HSE predicts that Ga2Ge2O7 (C2/m) has a computed max. energy gap near EF of 4.499 eV and a computed energy gap between occupied and unoccupied states of 4.499 eV.

r²SCAN gives a neutral vacancy on the Sn sublattice (VSn) in InNi3Sn2 (No. 191) (periodic cell with 36 atoms) an average nearest-neighbor outward relaxation at the defect site of 0.045 angstrom and a largest atomic shift in the host crystal of 0.253 angstrom.

GGA-PBEsol gives a substitutional F impurity at the O site (FO) (next to 6 Ba) in Ba3NiO4 (No. 167) (1-in-16 replacement) a cell spin magnetic moment of 7 Bohr magnetons and a largest local spin magnetic moment μ_spin of 1.168 Bohr magnetons.

r²SCAN gives LaPd4Sn2 (No. 136) a DOS within ~0.4 eV of EF of 0.538 states/eV per atom.

GGA-PBEsol predicts that the (100) surface of LaNi2GeN (Cmcm) (5.5 Å film) has a surface energy of 1.79 J/m².

GGA-PBEsol predicts that a substitutional Ag impurity at the Cu site (AgCu) in CuTe4Y5 (No. 87) (1-in-4 replacement) has a ΔE_sub of -0.18 eV.

GGA-PBEsol gives V8Sn (I4/mmm) a softest optical mode frequency at q = 0 (negative if unstable) of 113.9 cm⁻¹.

GGA-PBEsol gives a (010)-oriented surface of Hg3STe2 (No. 36) (3.8 Å slab) a surface energy of 0.14 J/m².

SevenNet-l3i5 (machine-learned potential) predicts that a substitutional Cl impurity at the F site (ClF) (site 3 of 3) in F8InPd2 (No. 12) (1-in-24 replacement) has a ΔE_sub of 1.54 eV.

vdW-DF-cx gives a substitutional La impurity at the Ba site (LaBa) (site 2 of 4) in Ba5CrN5 (No. 12) (1-in-20 replacement) (remark: doubtful: the moment doesn't fit the electron count, so bands are partly filled on this k-mesh) a computed max. energy gap near EF of 0.287 eV and a computed energy gap between occupied and unoccupied states of 0.000 eV.

r²SCAN predicts that a (010)-oriented surface of Cu2S3Si (No. 43) (16.5 Å slab) has an E_vac − E_CBM of 4.42 eV.

r²SCAN predicts that a (001)-oriented surface of Co5Ga6Mn (No. 71) (12.0 Å slab) has a net magnetic moment μ of 0.65 Bohr magnetons per atom.

N12 gives the (010) surface of OsTe2 (Pnnm) (16.0 Å film) an E_vac − E_CBM of 4.35 eV.

r2SCAN+rVV10 predicts that a (101)-oriented surface of Fe5Ir (No. 123) (8.0 Å slab) has a vacuum work function of 4.20 eV.

TM gives Zr6PtGe2 (P31m) a DOS within ~0.4 eV of EF of 0.989 states/eV per atom.

r²SCAN gives a neutral vacancy on the Pd sublattice (VPd) (site 5 of 5) in AuIn3Pd12 (No. 123) (periodic cell with 32 atoms) an average nearest-neighbor outward relaxation at the defect site of -0.035 angstrom and a largest atomic shift in the host crystal of 0.062 angstrom.

HSE gives a substitutional Ta impurity at the Nb site (TaNb) (5-fold site) in Ba2Nb5O9 (No. 123) (1-in-10 replacement) a ΔE_sub of 0.03 eV.

r²SCAN predicts that Rb2TeO2F4 (I4/m) has a ΔEf of -2.24 eV per atom.

r²SCAN gives a neutral vacancy on the Co sublattice (VCo) (14-fold site) in Co6Fe5Si (No. 71) (periodic cell with 24 atoms) an average nearest-neighbor outward relaxation at the defect site of -0.029 angstrom and a largest atomic shift in the host crystal of 0.110 angstrom.

N12 gives neutral Li at an interstitial site (Li_i) in BFS (No. 38) (periodic cell with 24 atoms) (remark: doubtful) a cell spin magnetic moment of 0.006 Bohr magnetons and a largest local spin magnetic moment μ_spin of 0.001 Bohr magnetons.

rVV10 predicts that a sheet of ScCl (R-3m) (2 layers) has a cleavage energy of 0.31 J/m².

HSE gives a (101)-oriented surface of Ga4ScTi2 (No. 139) (16.6 Å slab) a computed electronic band gap of 0.00 eV.

GGA-PBEsol predicts that a neutral vacancy on the In sublattice (VIn) (14-fold site) in In3Mg2Pd4 (No. 164) (periodic cell with 36 atoms) has a DOS within ~0.4 eV of EF of 0.365 states/eV per atom.

HSE predicts that a substitutional Pb impurity (PbNi) in nickel (Ni) (1-in-27 replacement) (remark: doubtful: the cells may be in different spin or electronic states, so their differences needn't come from the stated change) has a DOS within ~0.4 eV of EF of 0.411 states/eV per atom, a spin polarization near the Fermi level of -56.67 %, a cell spin magnetic moment of 19.69 Bohr magnetons and a largest local spin magnetic moment μ_spin of 0.940 Bohr magnetons.